Formula  Symmetry  Case  Method  Remark  Surface energy relative to the bulk and H2 molecules [J/m²]
ordered Sn0.25Ge0.75  #63  (001)-oriented surface, 6.3 Å film, hydrogen-capped  MACE-MPA-0 (machine-learned potential)  -  0.357
ordered Si0.5Sn0.5  #58  (110)-oriented surface, 9.8 Å film, hydrogen-capped  mBEEF  doubtful: it includes the strain energy of another functional's geometry  0.398